| Crystal | Case | Theory | Remark | Result |
|---|---|---|---|---|
| monoclinic HfO2, space group P21/c, doped with holmium (6.25% of cation sites) and containing 1.56% compensating oxygen vacancies | fully relaxed, single Hf30Ho2O63 SQS | r²SCAN+rVV10 | - | effective coordination number of holmium 6.8; mean bond length around Ho 2.264 Å; effective coordination number of hafnium 6.6; mean bond length around Hf 2.123 Å; effective coordination number of oxygen 3.4; mean bond length around O 2.129 Å |
| Hf-N bond breaking at the oxidized surface of hafnium nitride (modeled by the cluster HfF3-NHHf(OH)3) by an aqueous F⁻ etchant | extra explicit waters: 3, etchant: 1 M, path: new group binds to the metal first | ωB97M-V/SMD//B3LYP-D4 | this method missed its lab check; the metal has fewer neighbors than in many solids, so may react far more easily than its film; the metal may hold too few waters; ωB97M-V's barriers on metals are below measured ones; forms with a further bridge, which can be much lower, were left out | ΔG‡ at 25 °C (maximum rise in G from the reactants or any prior minimum) 97.0 kJ/mol; decadic logarithm of the Eyring–Polanyi rate per bond in s⁻¹ at 25 °C with etchant at 1 mol dm⁻³ -4.2 |